DFT results

We ran PBEsol ΔSCF on r2SCAN geometries on the Ge-Sn pair (GeSi–SnSi) in low quartz (SiO2) (charge 0, atom: Ge with 4 O at 1.73 to 1.74 Å, part of the defect) (remark: such values missed their lab check) and found that its ΔE_B(Ge 2p) relative to Ge_Si (q = 0) is -0.19 eV. We ran DFT (PBEsol) on the band of the antisymmetric N-C stretch of CH3 bonded to N (mixed with the skeletal bend at Hf bonded to Ge and three N; rock of CH3 bonded to N; 3 modes per cell) at the reacting site after the step Ge-H* + Hf(NMe2)4 → Ge-Hf(NMe2)3* + HNMe2 on Ge(100)-(2×1), with one H on each dimer atom (1.3 nm² cell) (remark: the product may have lower forms) and found that its intensity-weighted mean harmonic frequency is 1181 cm⁻¹. When the reaction O-H* + MoO2Cl2 → O-MoO2Cl* + HCl at a full inhibitor layer of butyltrihydroxysilane (bound by Si(nBu)(OH)3 + OH* → SiC4H11O3* + H2O; 3.6 per nm²), less one molecule per cell, on amorphous Al2O3 with 7.2 OH per nm² (1.11 nm² cell, gas at 10 Pa) is calculated with transition-state theory on ωB97M-V//r2SCAN+rVV10 (remark: not checked against measurements; an unconfirmed saddle; one patch of a glass that a learned potential made; the separated products may be too high; the slab has a lower form; with estimated vibrations), the log10 of the net turnover frequency in s⁻¹ at 250 °C, neglecting competing reactions is 4.2, the log10 of the net turnover frequency in s⁻¹ at 400 °C, neglecting competing reactions is 4.1 and the log10 of the net turnover frequency in s⁻¹ at 550 °C, neglecting competing reactions is 3.9. We ran r2SCAN+rVV10 on Si(111), with one H on each top Si atom, after replacing 7.8 H per nm² by Br (1.15 nm² cell) (remark: this method missed its lab check on level shifts) and found that its vacuum potential energy step change from the unmodified surface, relative to the deep-slab potential is 0.78 eV. When the H3PO4-promoted aqueous-phase hydrolysis of the Si-N linkage in the Si(NH2)3-NHSi(CH3)3 cluster representing SiCN (1 M etchant, 3 more waters treated explicitly, associative channel) is calculated with ωB97M-V/C-PCM//B3LYP-D4 (remark: this method missed its lab check; the vibrations don't confirm a saddle), the relative Gibbs energy of TS5 (H transfer, 25 °C, separated reactants = 0) is 18.0 kJ mol⁻¹. We ran HSE06 hybrid DFT on a Si atom occupying a Hf lattice site (SiHf) in HfZrO4 (Pc) (polar orthorhombic phase, Hf and Zr in alternate (001) planes, charge +1, spin 1/2, about C1 symmetry, nucleus: O with 2 Hf at 2.08 to 2.16 Å, 1 Zr at 2.21 Å and 1 O at 2.31 Å, 2.31 Å from the atom with the most spin) and found that its a_iso(¹⁷O) is -48.9 MHz, its b(¹⁷O) in A∥ = a + 2b is -43.2 MHz, its ¹⁷O NQCC is -2.89 MHz, its nuclear quadrupole coupling asymmetry η is 0.21, its Voronoi spin population of the atom is 0.258 electrons and its s-projected spin magnetization within the atom's PAW sphere is 0.008 electrons. We ran HISS on Cl occupying the oxygen site in amorphous 5:1:6 In-Ga-Zn oxide (for E_F at the conduction band minimum and ½Cl2 and ½O2 reservoirs, at the oxygen site formerly bound to indium at 2.14, 2.20 and 2.21 Å) (remark: a learned potential made the glass; not checked against measurements; one site in one model) and found that its formation energy of the defect in the +1 charge state is 1.28 eV. We ran ωB97X-D3(BJ) on gaseous InCl2I⁺ (doublet, cation of: dichloroiodoindium) and found that its Hirshfeld charge of the indium atom is 0.74 e, its Hirshfeld charge on each Cl atom is -0.10 e, its Hirshfeld charge of the iodine atom is 0.46 e, its net Hirshfeld spin population at the In site is 0.02, its Hirshfeld N_α − N_β for each Cl atom is 0.01 and its net Hirshfeld spin population at the I site is 0.97. When an O atom (bonded to 3 In; 3.97 Å from the defect) at interstitial H (charge +1; as a hydroxyl; nearest metals In at 2.7 Å, In at 2.7 Å, In at 2.7 Å, Ga at 3.0 Å and In at 3.3 Å) in amorphous oxide of In and Ga in the atomic ratio 1:1 is calculated with r2SCAN meta-GGA (remark: such values missed their lab check; a learned potential made the glass), the ¹⁷O quadrupolar coupling constant C_Q is 4.70 MHz and the asymmetry parameter of the nuclear quadrupole interaction is 0.79. When the gas-phase electron-impact dissociative ionization e + InH2(AsH3) → InH2⁺ + AsH3 + 2e is calculated with B2GP-PLYP-D3(BJ)//ωB97X-D3(BJ) (remark: not checked against measurements), the thermodynamic energy threshold E_thr at 0 K is 6.97 eV. When W(CO)6 adsorbed on amorphous Si3N4 with 4.3 NH2 and 4.3 NH per nm² (1.16 nm² cell) is calculated with rev-vdW-DF2//r2SCAN+rVV10 (remark: not checked against measurements; one patch of a glass that a learned potential made; the slab has a lower form), the non-dissociative adsorption energy (negative if bound) is -0.47 eV. We ran r2SCAN ΔSCF on r2SCAN+rVV10 geometries on a surface Ti atom (bonded to 5 O, and to Cl of the adsorbate; 0.7 Å below the adsorbate-free surface's top heavy atom; one of 2 alike) beside reacted MoOCl4 (split into Cl3MoO (on O and Ti) and Cl (on Ti)) on pristine anatase TiO2(101) (adsorption density 0.86 nm⁻²) (remark: its lab check passed, but had no case like this; its calibration, in a metal, may not carry over; other products may be lower; less sure for a transition metal in a compound) and found that its Ti 2p3/2 core-level binding energy (CLBE, from the surface's pre-adsorption vacuum level, aligned to one measured peak) is 463.22 eV. We ran HSE06 hybrid DFT on a Cr atom occupying a Ga lattice site (CrGa) in hexagonal GaN (charge +1, spin 1, about C3v symmetry, nucleus: Ga with 4 N at 1.94 to 1.95 Å, 5.52 Å from the atom with the most spin, mean of 3 alike) (remark: the sign means little, as η is near 1) and found that its ⁶⁹Ga quadrupolar coupling constant C_Q is 2.88 MHz and its nuclear quadrupole coupling asymmetry η is 0.96. We ran transition-state theory on optB88-vdW//r2SCAN+rVV10 on tricarbonyl(trimethylenemethane)ruthenium adsorbed on a full inhibitor layer of (dimethylamino)trimethylsilane (bound by SiMe3(NMe2) → SiC5H14N* + ½ H2; 2.0 per nm²) on bare W(110) (1.48 nm² cell) (remark: not checked against measurements; it binds more strongly between the inhibitors; with estimated vibrations) and found that its decadic logarithm of the molecular desorption rate constant in s⁻¹ at 150 °C is 12.7. We ran DFT (PBEsol) on polar orthorhombic (Pca21) HfO2 with Fe on 12.5% of the cation sites and compensating vacancies on 3.12% of the O sites (all stresses relaxed to zero, one SQS model Hf28Fe4O62, homogeneous (not domain-wall) switching with polar and spacer layers swapped) (remark: not checked against measurements; an electronic state is unsure) and found that its energy offset of the reversed-polarization state from the starting state, without dopant migration is 45.2 meV per formula unit and its P_sp (half the switching charge along c) is 45.7 μC/cm2. When the aqueous equilibrium [Cu(C3H4N2)(H2O)5]²⁺ + C3H4N2 ⇌ [Cu(C3H4N2)2(H2O)4]²⁺ + H2O (ligand, in any protonation state: pyrazole) is calculated with PBE0-D3(BJ)/SMD//B3LYP-D4 with 12 explicit outer waters (remark: the same calculation in ωB97M-V/SMD missed its lab check; the method's mean absolute error on like measurements is 2.2 log units), the base-10 logarithm of the binding constant K at 25 °C is 5.0. We ran HSE06 on r2SCAN geometries on an O atom (bonded to 1 In, 1 Ga and 2 Zn; to 1 In, 1 Ga and 1 Zn without the defect; 3.15 Å from the defect) at an O vacancy (charge 0; the missing O was bonded to 1 In, 1 Ga and 2 Zn; nearest metals Ga at 1.7 Å, Zn at 1.7 Å, Zn at 1.9 Å, In at 2.8 Å and Ga at 3.5 Å) in amorphous 1:3:6 indium-gallium-zinc oxide (remark: such values missed their lab check; a learned potential made the glass) and found that its ¹⁷O quadrupolar coupling constant C_Q is 3.66 MHz. We ran rev-vdW-DF2 on the ruthenium (10-15) surface with adsorbed HCOO (slab cell with a surface area of 1.35 nm²) and found that its work function at a coverage of 0.7 per nm² is 4.72 eV, its mean net charge per adsorbate from Bader analysis, coverage 0.7 per nm² is -0.59 e, its work function at a coverage of 3.0 per nm² is 4.33 eV, its mean net charge per adsorbate from Bader analysis, coverage 3.0 per nm² is -0.57 e, its work function at a coverage of 4.4 per nm² is 4.17 eV and its mean net charge per adsorbate from Bader analysis, coverage 4.4 per nm² is -0.57 e. When gaseous ScOF (name: fluorooxoscandium) is calculated with binary-encounter-Bethe (BEB) theory on Hartree-Fock orbitals with an ωB97M-V threshold (remark: not checked against measurements; Hartree-Fock's electronic state may differ from DFT's), the total electron-impact ionization cross section at 70 eV is 6.43 Å², the total electron-impact ionization cross section at 100 eV is 6.56 Å², the total electron-impact ionization cross section at 200 eV is 5.65 Å², the total electron-impact ionization cross section at 500 eV is 3.56 Å² and the total electron-impact ionization cross section at 1000 eV is 2.23 Å². When the reaction Sr(acac)* + F* + Hacac(g) → Sr(acac)2* + HF(g) at a top Sr atom (originally bonded to 7 F) on SrF2 (111) surface (1.29 nm² slab cell) is calculated with RPBE//r2SCAN+rVV10 (remark: not checked against measurements; crowded by its periodic images), the ΔE of ligand uptake is 1.41 eV. We ran DFT (PBEsol) on anatase TiO2 with 1 Zr for Ti in 8 formula units ((001) film at +2% biaxial strain, space group P2) (remark: not checked against measurements) and found that its lowest zone-centre optical mode frequency (24-atom cell, LO–TO splitting neglected) is 54 cm⁻¹ and its highest Γ-point optical phonon frequency (24-atom cell, without LO-TO splitting) is 799 cm⁻¹. We ran optB88-vdW//rev-vdW-DF2 on the reaction acac* → CH3C(O)CC(CH3)O* + H* on Ru/Si-terminated CsCl-type RuSi(110) (acac: acetylacetonate) (remark: not checked against measurements) and found that its reaction energy with each species adsorbed separately is -0.17 eV. When a neutral Si atom on Ga's site in clean GaAs(110) (1.35 nm² cell) is calculated with rev-vdW-DF2//r2SCAN+rVV10 (remark: r2SCAN+rVV10 missed its lab check; may include the trapping of the dopant's carrier), the surface segregation energy from the 6th atomic layer, negative if favorable is -0.59 eV, the ΔE_seg(L6→L2), negative for favourable segregation is -0.38 eV, the segregation energy from the 6th to the 3rd atomic layer, negative if favorable is -0.29 eV and the ΔE(6→4), negative when favorable is -0.17 eV. We ran PBE0-D3(BJ) on r2SCAN+rVV10 geometries on one triplet O2 molecule in non-crystalline SiOCN with 11 atom % H (represented by Si40O40N18C10H14) (bottleneck of one supercell, Si7N2O5 ring, centered 1.73 Å from the nearest atom of the pristine host, shortest guest–host distance 2.37 Å for O···O) (remark: not checked against measurements; the glass is a bond-switching model; the search can miss sites where the gas takes an electron or reacts) and found that its overall permeation barrier along the optimal minimum-energy path (MEP) through the glass, referenced to the isolated gas species is 1.74 eV and its diffusion activation energy E_D (maximum along the most favourable pathway through the glass, measured from the most stable site) is 1.97 eV.